Calculated properties

Pt<sub>2</sub>Si<sub>3</sub> (space group P6<sub>3</sub>/mmc); r2SCAN+SOC; electronic density of states near the Fermi level (within about 0.2 eV) 0.267 states/eV per atom